Computed values

GaTlIn2Te4 (space group No. 23), -3.6% biaxial strain in the (100) plane, other dimensions held
functional: DFT (PBEsol)
strain energy: 17.86 meV atom⁻¹
average in-plane stress (tensile positive): -2.629 GPa

Au4ScY3 (space group No. 229)
functional: PET-OMat-S (machine-learned potential)
remark: without LO-TO splitting
highest optical phonon frequency at Γ: 158 cm⁻¹

CaBe2Ge2-type Pt2SrAs2
functional: DFT (PBEsol)
unit-cell parameter a: 4.432 Å
c-axis lattice parameter: 9.971 Å
density ρ: 10.64 g/cc
mean nearest-neighbour distance: 2.675 Å

Ti2SrSnO6 (space group No. 225)
functional: MACE-MPA-0 (machine-learned potential)
E_form: -2.83 eV/atom

calcium iodide (space group No. 58), +1.6% uniaxial strain along [010], other dimensions held
functional: DFT (PBEsol)
strain energy: 0.909 meV atom⁻¹
stress along the uniaxial loading direction (positive for tension): 0.452 GPa

PdPtCoFe (space group No. 47)
functional: DFT-LDA
average DOS within approximately ±0.2 eV of the Fermi level: 0.816 states/eV per atom
average Fermi velocity: 3.621 10⁵ m/s
spin polarization ratio near the Fermi energy: -51.20 %
maximum atom-resolved spin moment: 2.974 Bohr magnetons

Hf3NbN4 (space group R-3m), -3% biaxial strain in the (0001) plane, other dimensions held
functional: DFT (PBE)
average in-plane stress (tensile positive): -21.79 GPa

dolomite-type MgB2SnO6
functional: r2SCAN meta-GGA
calculated band gap Eg: 4.67 eV

1T-tantalum diselenide, -3% biaxial strain in the (0001) plane, other dimensions held
functional: PBE+D3(BJ)
remark: without LO-TO splitting
highest optical phonon frequency at Γ: 280 cm⁻¹

Zn7MgTe8 (space group No. 6), +2.4% uniaxial strain along [100]
functional: DFT (PBEsol)
me*: 0.10 m_e

yttrium scandate (space group No. 156)
functional: DFT (PBEsol)
me*: 0.95 m_e

PtHfS4 (space group No. 12)
functional: PET-MAD-S 1.6+D3(BJ) (machine-learned potential)
average volume per atom: 20.6 Å3/atom